4H-carborundum [P63mc], Ca incorporated on the C sublattice (CaC), 4H polytype, hexagonal C site, charge state +2, Ca relaxed off-center; r²SCAN + T-matrix (remark: not checked against measurements; the defect's scattering is probably a little low; a charged defect's resonance can depend on the cell's size; rough, as its electronic state depends on the k-points); lowest resonant phonon-scattering frequency, sharp or broad, from the scattering phase shifts: 4.0 THz
zinc-blende GaAs [F-43m], vacancy on As's site, charge +3; r²SCAN + T-matrix (remark: not checked against measurements; the defect's scattering is probably a little low; a charged defect's resonance can depend on the cell's size; a lower structure may have been missed; this charge state may not be the stable one); lowest resonant phonon-scattering frequency, sharp or broad, from the scattering phase shifts: 3.5 THz
IGZO (ZnInGaO4) [R3m], Zn vacancy, modeled as ordered, charge state q = -2; HSE06 (partly with r²SCAN force constants) + T-matrix (remark: not checked against measurements; the defect's scattering is probably a little low; a charged defect's resonance can depend on the cell's size; the real, disordered material conducts heat much less well; a lower structure may have been missed; this charge state may not be the stable one); lowest resonant phonon-scattering frequency, sharp or broad, from the scattering phase shifts: 2.6 THz
zinc-blende Ge0.5Si0.5 [F-43m], Ca incorporated on the Si sublattice (CaSi), ordered structure, charge state -2, off-center Ca; HSE06 (partly with r²SCAN force constants) + T-matrix (remark: not checked against measurements; from a small supercell, whose images affect the defect strongly; the real, disordered material conducts heat much less well); lowest resonant phonon-scattering frequency, sharp or broad, from the scattering phase shifts: 1.9 THz
alpha-gallia [R-3c], H at an interstitial site (H_i), charge state +1; r²SCAN + T-matrix (remark: not checked against measurements; the defect's scattering is probably a little low; a charged defect's resonance can depend on the cell's size); lowest resonant phonon-scattering frequency, sharp or broad, from the scattering phase shifts: 4.1 THz
cubic boron nitride, Co incorporated on the B sublattice (CoB), q = -1, 3 unpaired spins; r²SCAN + T-matrix (remark: not checked against measurements; the defect's scattering is probably a little low; a charged defect's resonance can depend on the cell's size; leaves out scattering by the defect's spin or reorientation); lowest resonant phonon-scattering frequency, sharp or broad, from the scattering phase shifts: 7.3 THz
alpha-aluminium oxide [R-3c], K incorporated on the Al sublattice (KAl), charge state -2, K relaxed off-center; HSE06 (partly with r²SCAN force constants) + T-matrix (remark: not checked against measurements; the defect's scattering is probably a little low; a charged defect's resonance can depend on the cell's size); lowest resonant phonon-scattering frequency, sharp or broad, from the scattering phase shifts: 4.6 THz
zinc-blende aluminum monophosphide, O at an interstitial site (O_i), charge state -2; HSE06 (partly with r²SCAN force constants) + T-matrix (remark: not checked against measurements; the defect's scattering is probably a little low; a charged defect's resonance can depend on the cell's size); lowest resonant phonon-scattering frequency, sharp or broad, from the scattering phase shifts: 5.1 THz